Calculated properties

Compound & Symmetry & Case & Functional & Remark & Result & experiment \\
\hline
ZnAg$_2$SiS$_4$ & Pc & +3% axial strain in the [010] direction & SCAN+rVV10 & - & computed minimum vertical band gap 2.191 eV & unstrained ZnAg2SiS4 (monoclinic, Pc): band gap = 3.28 eV (direct) \\
C$_6$Cl$_2$N$_4$S$_2$ & P2$_1$/c & P = 6 GPa & r2SCAN+SOC & - & conduction-band effective mass 1.27 m_0 & - \\
IrTi$_3$N & Pm$\bar{3}$m & - & vdW-DF-C09 & doubtful: it includes the strain energy of another functional's geometry & formation energy per atom -1.30 eV atom⁻¹ & - \\
Mo2TaSe2Te4 & P3m1 & - & r2SCAN & - & average DOS within approximately ±0.2 eV of the Fermi level 0.448 states/eV per atom & - \\
Sn$_2$Ge$_3$Se$_5$ & Immm & +1.5% (001) biaxial strain & r2SCAN & - & lattice constant a 4.134 Å; unit-cell edge length b 5.884 Å; lattice parameter c 20.33 Å; D$_{calc}$ 5.709 g cm⁻³; average nearest-neighbor distance 2.859 Å; d$_{min}$(Ge–first shell) 2.827 Å & - \\
1T-PdSe$_2$ & - & -2.4% axial strain in the [0001] direction & r2SCAN & - & lattice constant a 3.774 Å; lattice parameter c 4.911 Å; D$_{calc}$ 7.245 g cm⁻³; average nearest-neighbor distance 2.529 Å; d$_{min}$(Se–first shell) 2.529 Å; longest Se–neighbour distance in the first coordination sphere 2.529 Å & unstrained PdSe2 (distorted pyrite-type orthorhombic, Pbca): density = 6.77 g/cm³ \\
In$_2$Ir$_2$Rh$_4$BC & I4/mmm & - & vdW-DF-C09 & - & average DOS within approximately ±0.2 eV of the Fermi level 0.523 states/eV per atom & - \\
NaLaSeSO$_8$ & P3m1 & lattice fixed to that of LaAgSeSO$_8$ & G0W0+BSE & doubtful & lowest direct exciton binding energy 2.109 eV; energy of the lowest optically active exciton 6.293 eV; n at 589 nm including e–h interaction 1.605 & - \\